Simulation summary

At the DFT (r2SCAN) level, NiZnS4 in P2_1/c shows a volume of 16 Å³ per atom.
According to DFT-PBEsol, La3Ni2B2N3(100) in I4/mmm (film thickness 5.6 Å) has a density of states within about 0.2 eV of the Fermi level of 0.506 states/eV per atom.
According to hybrid DFT (HSE06), CuPt-ordered InP0.5As0.5(11-20) in R3m (film thickness 8.4 Å) has an ionization potential of 5.4 eV.
At the DFT-PBE level, Ge substituting for Si (site 1 of 2) in PtPdSi2 in P2_1/m (x_Ge = 25%) shows a density of states within about 0.4 eV of the Fermi level of 0.266 states/eV per atom.